DFT results

Sr-Ag-Sn compound Sr8AgSn2 (C2/m, no. 12) by r2SCAN → magnetization 0.039 T, spin polarization at EF 51 %
Ni15IrZn4 (P4/mmm) by r2SCAN → magnetization 0.43 T, spin polarization at EF -62 %
Ba-Pd-Sn compound Ba5Pd2Sn (I4/mcm, no. 140) by r2SCAN → magnetization 0.016 T, spin polarization at EF -14 %
copper platinum chloride Cu5PtCl12 (C2/m, no. 12) by r²SCAN+U+rVV10 → magnetization 0.093 T
Li6PaO6 (R-3m) by r2SCAN → magnetization 0.077 T, spin polarization at EF -80 %
CaCu5-type GdFe5 by r2SCAN → magnetization 0.65 T, spin polarization at EF -62 % [expt.: saturation magnetisation 0.691 T (CaCu5 type, 0 K)]
Sc-Hf-Zn-Ga compound ScHfZnGa (P4mm, no. 99) by r2SCAN → magnetization 0.013 T, spin polarization at EF 9 %
AgCuF3 (Imma) by r2SCAN → magnetization 0.19 T, spin polarization at EF -100 %
rubidium plutonium vanadium sulfide RbPuVS4 (P21/m, no. 11) by r²SCAN+rVV10 → magnetization 0.39 T
FeNi (P63/mmc) by r2SCAN → magnetization 1.83 T, spin polarization at EF -70 % [expt.: FeNi (Fm-3m): saturation magnetisation 1.6 T (300 K, saturation flux density, quasi-static)]
Sc-Zr-Co compound Sc2ZrCo3 (P-3m1, no. 164) by r2SCAN → magnetization 0.17 T, spin polarization at EF 47 %
Ce-Cd compound CeCd2 (P6/mmm, no. 191) by r2SCAN → magnetization 0.22 T, spin polarization at EF 32 %
Pa8HfS17 (C2/m) by r2SCAN → magnetization 0.20 T, spin polarization at EF 100 %
Ca-Y-Al compound CaY2Al2 (P4/mbm, no. 127) by r2SCAN → magnetization 0.098 T, spin polarization at EF -14 %
ytterbium palladium arsenide YbPdAs (P-62m, no. 189) by r2SCAN → magnetization 0.082 T, spin polarization at EF -76 %
manganese rhodium phosphide MnRhP (Pnma, no. 62) by r2SCAN → magnetization 0.97 T, spin polarization at EF -20 % [expt.: MnRhP (Fe2P type, P-62m): saturation moment per atom 1 μB]